First-principles data

| Formula | System | Functional | Distance from the Cu atom to its nearest neighbour, S (charge +1) [Å] |
|---|---|---|---|
| greenockite (CdS) | interstitial Cu | HSE | 2.31 |